DFT results

crystal & case & functional & remark & result \\
\hline
scandium-doped ZrO2 in the polar Pca2_1 phase, Sc on 12.5% of cation sites with compensating V_O on 3.12% of O sites & epitaxial constraint: polar phase (111), biaxial strain 0%, orientation of lowest energy for this phase, 1 SQS, Zr28Sc4O62 & HSE06 on r²SCAN+rVV10 geometries & not checked against measurements; the best-oriented polar phase is strongly distorted & theoretical band gap E_g (counting any defect levels) 5.19 eV \\
reaction Zr(CH3O)(MeCp)2(CH3)* + H* → Zr(CH3O)(MeCp)(CH3)* + MeCpH* on Al-terminated D023-ZrAl3(110) & MeCpH: 1-methylcyclopentadiene & harmonic transition-state theory on optB88-vdW//rev-vdW-DF2 & the same calculation in rev-vdW-DF2 missed its lab check on barriers; the path may rise further; only an estimate, as no saddle converged & lg(k_f/s⁻¹) at 200 °C, site-normalised, unit coverages -3.2; lg(k_f/s⁻¹) at 300 °C, site-normalised, unit coverages -0.3; lg(k_f/s⁻¹) at 400 °C, site-normalised, unit coverages 1.7; log10 of the reverse reaction rate per site in s⁻¹ at unit coverages and 300 °C -2.1 \\